Simulation summary

tetragonal PbHg₃S₄ (lead mercury sulfide) (I4̄2m)
functional: LDA
hole effective mass mh* harmonically averaged over directions: 1.150 mₑ

rhombohedral LiLaS₂ (lithium lanthanum sulfide) (R3m)
functional: r²SCAN
hole effective mass mh* harmonically averaged over directions: 0.868 mₑ

orthorhombic CsRbAuAs (cesium rubidium gold arsenide) (Ama2)
functional: PBEsol
hole effective mass mh* harmonically averaged over directions: 1.584 mₑ
shear modulus (VRH average): 6.72 GPa
VRH Young's modulus: 18.00 GPa
highest zone-center phonon frequency of the computed cell: 207.5 cm-1
Hill-averaged Poisson ratio: 0.338
isotropic aggregate VP: 2.131 km s⁻¹

orthorhombic Li₂CdCl₂Br₂ (Cmmm)
functional: HSE06
remark: doubtful
hole effective mass mh* harmonically averaged over directions: 0.766 mₑ

Mg5HgS2Se2Te2 (P1)
functional: PBEsol
remark: doubtful
hole effective mass mh* harmonically averaged over directions: 0.708 mₑ

trigonal AlGa₃O₄F₄ (P3m1)
functional: vdW-DF3-opt2
hole effective mass mh* harmonically averaged over directions: 2.356 mₑ

CuAlSTe (I212121)
functional: LDA
hole effective mass mh* harmonically averaged over directions: 0.313 mₑ

cubic K-Na-Ba-Sn compound KNaBaSn (F4̄3m)
functional: TASK
hole effective mass mh* harmonically averaged over directions: 0.764 mₑ

orthorhombic NaSnI₃ (sodium tin iodide) (Cmc2₁)
functional: LDA
hole effective mass mh* harmonically averaged over directions: 0.813 mₑ

tetragonal MgCd₂S₂Se (I4̄m2), on the lattice of MgZn2S2Se
functional: r²SCAN+D3(BJ)
hole effective mass mh* harmonically averaged over directions: 0.436 mₑ

rhombohedral MgCd₃S₂Se₂ (R3m)
functional: r²SCAN+SOC
hole effective mass mh* harmonically averaged over directions: 0.509 mₑ

rhombohedral Sr₄SnTe₅ (strontium tin telluride) (R3̄m)
functional: BLYP
hole effective mass mh* harmonically averaged over directions: 0.654 mₑ